First-principles data

(010) HfZrTiN3 surface (No. 44), 9.0-Å-thick slab / LDA (remark: doubtful: it includes the strain energy of another functional's geometry) / E_surf: 1.92 J/m2
Zn2Sn3O8 (No. 186), neutral Va_Zn defect (4-fold site), 26-atom simulation cell / PBEsol / total magnetization of the cell: 2 μ_B / maximum site-projected spin moment: 0.361 μ_B
HfZrO4 (Cmmm), (100) surface, 10.4 Å film / PBE / conduction band minimum below the vacuum level: 4.36 eV
InGa3AlBP6 (No. 1) / r²SCAN+D3(BJ)-ATM (remark: doubtful: it includes the strain energy of another functional's geometry) / E_form: -0.43 eV per atom
In6PSb5 (No. 6) / PBEsol / lattice parameter a: 7.866 Å / length of lattice vector b: 4.534 Å / unit-cell parameter c: 11.10 Å
MoReSn2S8 (No. 156), neutral Va_S defect (site 2 of 8), 36-atom supercell, referenced to the pure elements / PET-OMat-S (machine-learned potential) (remark: doubtful: it includes the strain energy of another functional's geometry) / energy of formation: 0.71 eV
TiNbRu2 (No. 225), neutral Va_Nb defect, 32-atom supercell, referenced to the pure elements / PBE / energy of formation: 1.06 eV
CoNiSi4 (No. 12) / PBEsol / separation of the closest pair of atoms: 2.277 Å